| formula | symmetry | case | method | remark | result |
|---|---|---|---|---|---|
| monoclinic ordered BeHg0.5Zn0.5Te0.5Se1.5 | Cm | +1.6% (001) biaxial strain | r2SCAN meta-GGA | - | lattice constant a 28.07 angstrom; length of lattice vector b 4.041 angstrom; c-axis length 6.808 angstrom; density ρ 5.779 g/cm3; ⟨d<sub>NN</sub>⟩ 2.403 angstrom; shortest Be nearest-neighbour distance 2.266 angstrom |
| InGa3BBi5 | R3m | on the lattice of InGa3BSb5 | vdW-DF-cx | - | N(E) within ~0.2 eV of E<sub>F</sub> 0.109 states/eV per atom |
| C<sub>14</sub>H<sub>4</sub>S<sub>12</sub> | P-1 | - | HSEsol+SOC | - | computed VBM–CBM gap 1.91 eV |
| PdCoFe<sub>2</sub> | Cmmm | (001) biaxial strain, ε = +1.5% | r2SCAN meta-GGA | - | N(E) within ~0.2 eV of E<sub>F</sub> 0.530 states/eV per atom; spin polarization around the Fermi energy -51.58 %; largest atomic spin magnetic moment 3.071 Bohr magnetons |
| CuRh<sub>3</sub>Cr<sub>2</sub> | P4/mmm | - | SevenNet-0 (machine-learned potential) | - | B<sub>0</sub> 220 GPa |
| GaAu<sub>2</sub>Mg | Fm-3m | - | DFT-LDA | without LO-TO splitting | highest optical phonon frequency at Γ 243 cm⁻¹ |
| YLi<sub>3</sub>Sb<sub>2</sub> | P-3m1 | - | PBEsol+SOC | - | computed VBM–CBM gap 0.00 eV |
| Cd<sub>5</sub>MgSeTe<sub>5</sub> | P3m1 | at the lattice parameters of MgZn<sub>5</sub>SeTe<sub>5</sub> | HSE06 hybrid DFT | - | computed E<sub>g</sub> (direct) 1.937 eV |